When the (001) surface plane of Pt2Cu (space group Cmcm) (9.7 Å slab) is calculated with MEAM (force field), the specific surface energy is 2.09 J m⁻².
We ran optB88-vdW on the (0001) surface plane of Mg4Zn3 (space group P63/m) (11.5 Å slab) (remark: doubtful: it includes the strain energy of another functional's geometry) and found that its specific surface energy is 0.84 J m⁻².
We ran SCAN0 on CsRbNiBi2 (space group Cmcm) and found that its theoretical band-gap energy is 1.66 eV.
We ran HSE on a Zn_Pd center in PdNi3GeSi3 (space group R3) (sublattice concentration 1/4) and found that its DOS near E_F (about ±0.4 eV) is 0.300 states/eV per atom.
We ran r²SCAN on the (001) surface plane of Ir2PtGe4 (space group C2/m) (5.6 Å slab) and found that its specific surface energy is 1.41 J m⁻².
We ran r²SCAN on CuInHfSe4 (space group Imma) and found that its unit-cell parameter a is 7.649 Å, its unit-cell parameter b is 7.765 Å and its unit-cell edge length c is 11.20 Å.
We ran GGA-PBEsol on the (11-20) surface of SnSi8C (space group R3m) (7.5 Å film) and found that its DOS near E_F (about ±0.2 eV) is 0.271 states/eV per atom.
We ran WC on MgScS2 (space group R-3m) (remark: doubtful: it includes the strain energy of another functional's geometry) and found that its heat of formation is -1.75 eV/atom.
We ran vdW-DF2 on a Cu_Si^0 center in Cu3Si (space group Pmmn) (32-atom host supercell, Si-rich regime) (remark: doubtful: it includes the strain energy of another functional's geometry) and found that its formation energy is -0.91 eV.
When a Pt_Ir center in BaIrSnGe (space group P4/nmm) (sublattice concentration 1/8) is calculated with SOGGA, the DOS near E_F (about ±0.4 eV) is 0.503 states/eV per atom.
We ran TM on a Pb_Al center in cubic TiAl3 (sublattice concentration 1/24) (remark: doubtful: it includes the strain energy of another functional's geometry) and found that its substitution energy E_sub is 2.01 eV.
When a Sn_Al center (next to 11 Al and 1 Ni) in NiAl8 (space group I4/mmm) (sublattice concentration 1/24) is calculated with OFR2 (remark: doubtful: it includes the strain energy of another functional's geometry), the substitution energy E_sub is 0.96 eV.
We ran r²SCAN on Ir substituting for Pt in PtPdF5 (space group C2/c) (1 in 4) and found that its spin polarisation near the Fermi level is -12.90 % and its highest spin magnetic moment among all atomic sites is 1.096 μ_B.
When the (10-10) surface plane of PtNi5 (space group P-3m1) (4.4 Å slab) is calculated with GGA-PBEsol, the work function Φ is 5.06 eV.
When the (001) surface of ScBiO3 (space group P21/c) (7.5 Å film) is calculated with TM, the ionization energy is 5.71 eV.
We ran r²SCAN on the (010) surface plane of ordered Sc0.8Ga0.2N (space group Immm) (6.7 Å slab) and found that its average nearest-neighbor distance ⟨d_NN⟩ is 2.181 Å, its slab thickness between the outermost nuclei is 4.468 Å and its minimum interatomic distance is 2.108 Å.